Calculated properties

- orthorhombic NiCuAg₈ in Cmmm, (001) in-plane biaxial strain of -1.5%: PET-OMAD-S (machine-learned potential) strain energy per atom 2.806 meV atom⁻¹, average in-plane normal stress (+ tensile, − compressive) -1.745 GPa
- tetragonal RbCsGeBr₄ in I4mm, (110) in-plane biaxial strain of +2%: r2SCAN+D3(BJ)-ATM strain energy per atom 2.927 meV atom⁻¹, average in-plane normal stress (+ tensile, − compressive) 0.607 GPa